Simulation summary

Compound	Space group	Case	Functional	Remark	Result
monoclinic Ag40GaSb7S32	Cm, #8	-	r2SCANh	-	formation energy -0.22 eV atom⁻¹
trigonal CuTa2S4	P3m1, #156	-	r²SCAN	-	crystal elongation from the Wulff construction 1; Wulff area fraction of the main facet family 91 %
triclinic Sc7WMo12O48	P1, #1	-	r²SCAN	-	largest local moment 0.88 Bohr magnetons; saturation magnetic polarisation J_s 0.00 T; FM stabilisation energy against the most favourable competing order -2 meV per magnetic atom
CsHg2Bi	Pnma	(011) surface	r²SCAN	-	WF 2.31 eV
rhombohedral LuO2H	R-3m, #166	-	HSE	-	atomic volume 11.5 Å³/atom
trigonal As3TeSe2	P-3m1, #164	-	r2SCAN+D4	-	mass density 5.80 g/cm³; E_hull (compound itself excluded from the hull) 35 meV/atom; N(E_F) 0.02 per eV per atom
tetragonal Fe3Pt4Cu	P4/mmm, #123	-	r²SCAN	-	formation energy -0.32 eV atom⁻¹
Ruddlesden-Popper Ba2PbO4	-	(101)-oriented surface	r2SCAN+rVV10	-	surface formation energy 1.02 J m⁻²
hexagonal CrN2	P63/mmc, #194	C in an interstitial position	r²SCAN	with the framework broken	binding energy of an extra carbon atom to the host lattice -6.73 eV
monoclinic CaCu2V2O8	P21/c, #14	-	r2SCAN+U	-	bulk modulus B_0 76 GPa
orthorhombic ZnInGeAs3	C2221, #20	(021)-oriented surface	r²SCAN	-	surface formation energy 0.72 J m⁻²
LiNbO3-type ZnTiO3	R3c, #161	Al replacing Ti	the study of a defect (r2SCAN, against HSE06's band edges, with one trapped carrier's self-interaction removed)	-	E_f(defect) at E_F = (E_V + E_C)/2 for the most favorable chemical potentials 0.38 eV
Cu2HfIn	Fm-3m	-	r²SCAN	-	shear modulus of elasticity 57 GPa; modulus of elasticity 150 GPa
Mg3Bi2	Ia-3	(111) surface	r²SCAN	-	ionisation energy 4.53 eV
orthorhombic Co2Ir	Cmcm, #63	non-spin-polarized	r2SCAN+rVV10	-	atomic volume 11.4 Å³/atom
rhombohedral NaSr3Be3(BO3)3F4	R3m, #160	-	r²SCAN	-	formation energy -3.17 eV atom⁻¹